Simulation summary

Q: What does r²SCAN+D3(BJ) give for a neutral native zirconium interstitial (Zrᵢ) in ZrPt₃TeSe₇ in P3m1 (supercell of 36 atoms)?
A: The density of states within about 0.4 eV of the Fermi level is 0.364 states/eV per atom.

Q: What does DFT (PBEsol) give for cadmium at the scandium position (CdSc) in pyrochlore scandium pyrosilicate in Fd3̄m (on 1 of 8 sublattice sites)?
A: The substitution energy is 8.07 eV.

Q: What does hybrid DFT (HSE06) give for RhNbZr₂ in P4/mmm (remark: doubtful: it includes the strain energy of another functional's geometry)?
A: The formation energy is -0.46 eV per atom.

Task: estimate the hybrid DFT (HSE06) result for neutral carbon at an interstitial site (Cᵢ) in CuAgIrY₃Mg₃ in P3 (supercell of 27 atoms).
Answer: density of states within about 0.4 eV of the Fermi level 0.561 states/eV per atom

Q: What does DFT (r2SCAN) give for PdCaGe in P2₁/c?
A: The lattice constant a is 6.021 Å, the lattice constant b is 5.784 Å, the lattice constant c is 7.917 Å, the density is 5.894 g/cm³, the mean distance to the nearest neighbour is 2.623 Å and the β of the conventional cell is 116.4 °.

Q: What does DFT (r2SCAN) give for HgZnBa₄O₆ in Cc?
A: The formation energy is -2.26 eV per atom.

Task: estimate the LDA+U result for Al substituting for Ni (site 1 of 3) in Mg3Ni5O8 in R-3m (1 in 10) (remark: not the ground state).
Answer: net spin moment of the cell 17 μB and largest spin moment on one atom 1.658 μB

Task: estimate the DFT (PBEsol) result for BiZr (001) in P4/nmm (6.3 Å thick layer).
Answer: density of states within about 0.2 eV of the Fermi level 0.746 states/eV per atom